* Pb2P3O10 (space group Cm), geometry optimized at the r²SCAN level, axis convention c < a < b: LAK + Boltzmann transport with a constant relaxation time (remark: the same calculation in r2SCAN missed its lab check on Hall coefficients for a constant mean free path; a component's sign depends on the scattering that is assumed; so anisotropic that a polycrystal's value can lie far from the mean) directional mean of the ordinary Hall coefficient for ωcτ ≪ 1 at 295 K (RH < 0 for electrons) 3.82 ×10⁻¹⁰ m³/C
* HfRe2 (space group P6_3/mmc), geometry optimized at the r²SCAN level: LAK + Boltzmann transport with a constant relaxation time (remark: the same calculation in r2SCAN missed its lab check on Hall coefficients for a constant mean free path) weak-field ordinary Hall coefficient at 295 K with the magnetic field along the a axis -1.21 ×10⁻¹⁰ m³/C, RH (ordinary, B → 0, B ∥ c, T = 295 K, negative if electron-like) 4.96 ×10⁻¹⁰ m³/C, directional mean of the ordinary Hall coefficient for ωcτ ≪ 1 at 295 K (RH < 0 for electrons) 0.847 ×10⁻¹⁰ m³/C
* CuAl2-type Zr2Ni, geometry optimized at the r²SCAN level: r2SCAN + Boltzmann transport with a constant relaxation time (remark: this method missed its lab check on Hall coefficients for a constant mean free path; the mean Hall coefficient's sign depends on the scattering that is assumed) weak-field ordinary Hall coefficient at 295 K with the magnetic field along the a axis 1.42 ×10⁻¹⁰ m³/C, RH (ordinary, B → 0, B ∥ c, T = 295 K, negative if electron-like) -4.08 ×10⁻¹⁰ m³/C, directional mean of the ordinary Hall coefficient for ωcτ ≪ 1 at 295 K (RH < 0 for electrons) -0.412 ×10⁻¹⁰ m³/C
* La2CuGe6 (space group Amm2), after r2SCAN structural relaxation, unit cell with b < a < c: r2SCAN + Boltzmann transport with a constant relaxation time (remark: this method missed its lab check on Hall coefficients for a constant mean free path; so anisotropic that a polycrystal's value can lie far from the mean) weak-field ordinary Hall coefficient at 295 K with the magnetic field along the a axis 4.31 ×10⁻¹⁰ m³/C, ordinary low-field Hall coefficient RH for B ∥ b at 295 K (negative for electrons) 11.5 ×10⁻¹⁰ m³/C, RH (ordinary, B → 0, B ∥ c, T = 295 K, negative if electron-like) 2.92 ×10⁻¹⁰ m³/C, directional mean of the ordinary Hall coefficient for ωcτ ≪ 1 at 295 K (RH < 0 for electrons) 6.24 ×10⁻¹⁰ m³/C
* RhAs (space group Pnma), r2SCAN structure, axes b < a < c: PBEsol + Boltzmann transport with a constant relaxation time (remark: the same calculation in r2SCAN missed its lab check on Hall coefficients for a constant mean free path; the mean Hall coefficient's sign depends on the scattering that is assumed) weak-field ordinary Hall coefficient at 295 K with the magnetic field along the a axis 2.19 ×10⁻¹⁰ m³/C, ordinary low-field Hall coefficient RH for B ∥ b at 295 K (negative for electrons) 0.399 ×10⁻¹⁰ m³/C, RH (ordinary, B → 0, B ∥ c, T = 295 K, negative if electron-like) 4.76 ×10⁻¹⁰ m³/C, directional mean of the ordinary Hall coefficient for ωcτ ≪ 1 at 295 K (RH < 0 for electrons) 2.45 ×10⁻¹⁰ m³/C
* IrGe4 (space group P3_121), geometry optimized at the r²SCAN level: LAK + Boltzmann transport with a constant mean free path (remark: the same calculation in r2SCAN missed its lab check; so anisotropic that a polycrystal's value can lie far from the mean) weak-field ordinary Hall coefficient at 295 K with the magnetic field along the a axis 8.47 ×10⁻¹⁰ m³/C, RH (ordinary, B → 0, B ∥ c, T = 295 K, negative if electron-like) 42.3 ×10⁻¹⁰ m³/C, directional mean of the ordinary Hall coefficient for ωcτ ≪ 1 at 295 K (RH < 0 for electrons) 19.7 ×10⁻¹⁰ m³/C
* SnMo6S8 (space group R-3), geometry optimized at the r²SCAN level: LAK + Boltzmann transport with a constant relaxation time (remark: the same calculation in r2SCAN missed its lab check on Hall coefficients for a constant mean free path; the mean Hall coefficient's sign depends on the scattering that is assumed) weak-field ordinary Hall coefficient at 295 K with the magnetic field along the a axis -2.31 ×10⁻¹⁰ m³/C, RH (ordinary, B → 0, B ∥ c, T = 295 K, negative if electron-like) -1.77 ×10⁻¹⁰ m³/C, directional mean of the ordinary Hall coefficient for ωcτ ≪ 1 at 295 K (RH < 0 for electrons) -2.13 ×10⁻¹⁰ m³/C
* auricupride (Cu3Au), geometry optimized at the r²SCAN level: PBEsol + Boltzmann transport with a constant mean free path (remark: the same calculation in r2SCAN missed its lab check; the mean Hall coefficient's sign depends on the scattering that is assumed) weak-field ordinary Hall coefficient at 295 K 0.014 ×10⁻¹⁰ m³/C
* Ba3Al2Sn2 (space group Immm), r2SCAN structure, axes a < b < c: PBEsol + Boltzmann transport with a constant mean free path (remark: the same calculation in r2SCAN missed its lab check; the mean Hall coefficient's sign depends on the scattering that is assumed; so anisotropic that a polycrystal's value can lie far from the mean) weak-field ordinary Hall coefficient at 295 K with the magnetic field along the a axis 13.1 ×10⁻¹⁰ m³/C, ordinary low-field Hall coefficient RH for B ∥ b at 295 K (negative for electrons) -16.9 ×10⁻¹⁰ m³/C, RH (ordinary, B → 0, B ∥ c, T = 295 K, negative if electron-like) -0.977 ×10⁻¹⁰ m³/C, directional mean of the ordinary Hall coefficient for ωcτ ≪ 1 at 295 K (RH < 0 for electrons) -1.60 ×10⁻¹⁰ m³/C
* Zr5Sb3S (space group P6_3/mcm), geometry optimized at the r²SCAN level: r2SCAN + Boltzmann transport with a constant relaxation time (remark: this method missed its lab check on Hall coefficients for a constant mean free path; a component's sign depends on the scattering that is assumed; so anisotropic that a polycrystal's value can lie far from the mean) weak-field ordinary Hall coefficient at 295 K with the magnetic field along the a axis -0.927 ×10⁻¹⁰ m³/C, RH (ordinary, B → 0, B ∥ c, T = 295 K, negative if electron-like) 6.14 ×10⁻¹⁰ m³/C, directional mean of the ordinary Hall coefficient for ωcτ ≪ 1 at 295 K (RH < 0 for electrons) 1.43 ×10⁻¹⁰ m³/C
* CaPb3 (space group Pm-3m): PBEsol + Boltzmann transport with electron-phonon scattering (remark: the same calculation in r2SCAN missed its lab check on Hall coefficients for a constant mean free path; the lattice has imaginary phonons at 295 K in one or more functionals; may not be converged) weak-field ordinary Hall coefficient at 295 K -8.45 ×10⁻¹⁰ m³/C, Hall mobility limited by electron-phonon scattering at T = 295 K 39 cm² V⁻¹ s⁻¹
* YCoC2 (space group Amm2), r2SCAN-relaxed structure, a < b < c: HSE06 + Boltzmann transport with a constant relaxation time (remark: the same calculation in r2SCAN missed its lab check on Hall coefficients for a constant mean free path; the mean Hall coefficient's sign depends on the scattering that is assumed) weak-field ordinary Hall coefficient at 295 K with the magnetic field along the a axis 10.8 ×10⁻¹⁰ m³/C, ordinary low-field Hall coefficient RH for B ∥ b at 295 K (negative for electrons) 3.82 ×10⁻¹⁰ m³/C, RH (ordinary, B → 0, B ∥ c, T = 295 K, negative if electron-like) -19.2 ×10⁻¹⁰ m³/C, directional mean of the ordinary Hall coefficient for ωcτ ≪ 1 at 295 K (RH < 0 for electrons) -1.53 ×10⁻¹⁰ m³/C
* CsCl-type LaTl: RPBE + Boltzmann transport with electron-phonon scattering (remark: the same calculation in r2SCAN missed its lab check on Hall coefficients for a constant mean free path) weak-field ordinary Hall coefficient at 295 K -9.66 ×10⁻¹⁰ m³/C, Hall mobility limited by electron-phonon scattering at T = 295 K 19 cm² V⁻¹ s⁻¹
* Mg5In2 (space group Ibam), geometry optimized at the r²SCAN level, axis convention c < a < b: PBEsol + Boltzmann transport with a constant relaxation time (remark: the same calculation in r2SCAN missed its lab check on Hall coefficients for a constant mean free path) weak-field ordinary Hall coefficient at 295 K with the magnetic field along the a axis -1.38 ×10⁻¹⁰ m³/C, ordinary low-field Hall coefficient RH for B ∥ b at 295 K (negative for electrons) -1.56 ×10⁻¹⁰ m³/C, RH (ordinary, B → 0, B ∥ c, T = 295 K, negative if electron-like) -0.580 ×10⁻¹⁰ m³/C, directional mean of the ordinary Hall coefficient for ωcτ ≪ 1 at 295 K (RH < 0 for electrons) -1.17 ×10⁻¹⁰ m³/C
* body-centered cubic Rb, geometry optimized at the r²SCAN level: r2SCAN + SOC + Boltzmann transport with a constant relaxation time (remark: the same calculation in r2SCAN missed its lab check on Hall coefficients for a constant mean free path) weak-field ordinary Hall coefficient at 295 K -5.91 ×10⁻¹⁰ m³/C
* YAuAl (space group Pnma), after r2SCAN structural relaxation, unit cell with b < a < c: r2SCAN + SOC + Boltzmann transport with a constant relaxation time (remark: the same calculation in r2SCAN missed its lab check on Hall coefficients for a constant mean free path; a component's sign depends on the scattering that is assumed; so anisotropic that a polycrystal's value can lie far from the mean) weak-field ordinary Hall coefficient at 295 K with the magnetic field along the a axis 6.48 ×10⁻¹⁰ m³/C, ordinary low-field Hall coefficient RH for B ∥ b at 295 K (negative for electrons) 2.64 ×10⁻¹⁰ m³/C, RH (ordinary, B → 0, B ∥ c, T = 295 K, negative if electron-like) 2.98 ×10⁻¹⁰ m³/C, directional mean of the ordinary Hall coefficient for ωcτ ≪ 1 at 295 K (RH < 0 for electrons) 4.03 ×10⁻¹⁰ m³/C